First-principles data

Crystal & Space group & Case & Functional & Remark & E$_{vac}$ − E$_{VBM}$ [eV] \\
\hline
Po2Bi2S & R-3m & sheet, 1 layer & LDA & - & 5.04 \\
(11$\bar{2}$0) HfN$_{2}$Zn surface & P3m1, No. 156 & 8.1 Å film & vdW-DF2 & - & 4.45 \\
(11$\bar{2}$0) Cl$_{6}$CsRe surface & R$\bar{3}$, No. 148 & 4.7 Å film & PBEsol & - & 5.95 \\
ilmenite NiTiO3 & R-3 & (11-20) surface, 7.5 Å film & HSE06 & not the ground state & 7.57 \\
Ga$_{3}$In$_{3}$SeTe$_{5}$ & Cm, No. 8 & two-dimensional (2D) nanosheet, 2 layers & r2SCAN+D3(BJ) & doubtful & 5.14 \\
(11$\bar{2}$0) Ba$_{2}$H$_{3}$I surface & P$\bar{3}$m1, No. 164 & 4.4 Å film & HSE06 & - & 5.07 \\
CuAsSe2 & Pnma & sheet, 2 layers & TASK & - & 4.48 \\
In3AsS3 & Cm & (010) surface, 4.0 Å film & HSE03 & doubtful & 6.19 \\
BaTiS4 & C2/c & (001) surface, 13.9 Å film & HISS & - & 6.14 \\
(110) H$_{6}$RuSr$_{2}$ surface & Fm$\bar{3}$m, No. 225 & 5.3 Å film & PBEsol & - & 3.85 \\
tetragonal BrH$_{4}$N & - & two-dimensional (2D) nanosheet, 1 layer & r2SCAN+D3(BJ) & - & 7.39 \\
Al5P2As3 & C2 & (100) surface, 8.8 Å film & r2SCAN & - & 5.11 \\
(010) Hg$_{2}$S$_{3}$Zn surface & Cmc2$_{1}$, No. 36 & 10.5 Å film & r2SCAN+D3(BJ)+SOC & - & 5.86 \\
(11$\bar{2}$0) AsBaO$_{6}$V surface & P312, No. 149 & 7.5 Å film & HSE06 & - & 8.07 \\
(100) ordered PbSe$_{0.4}$Te$_{0.6}$ surface & Immm, No. 71 & 4.4 Å film & WC & doubtful: the cells may differ in a second way, such as a distortion that only some of them made, so their differences needn't come from the stated change & 4.59 \\
(001) F$_{5}$Rb$_{2}$Sb surface & Cmcm, No. 63 & 6.8 Å film & HSE06 & - & 5.99 \\